Calculated properties

Formula	System	Method	Remark	Result
near-interface O vacancy in a-SiO2/β-Ga2O3(-201)	1.2 Å into the β-Ga2O3 from interface 2, at a site bonded to 3 Ga + 1 Si	HISS	one site in one model; a metastable level in HSE06; not converged with the cell's size; the same calculation in HSE06 missed its lab check	(+2/+1) charge transition level above the VBM of β-Ga2O3 4.54 eV
Ga vacancy near the interface of amorphous Al2O3 on β-Ga2O3(-201)	2.3 Å from interface 1 on the β-Ga2O3 side	TASK	one site in one model; includes a wider rearrangement of the stack; the same calculation in HSE06 missed its lab check	(+2/+1) charge transition level above the VBM of β-Ga2O3 0.40 eV; (+2/-1) charge transition level above the VBM of β-Ga2O3 0.33 eV; (+1/-1) charge transition level above the VBM of β-Ga2O3 0.30 eV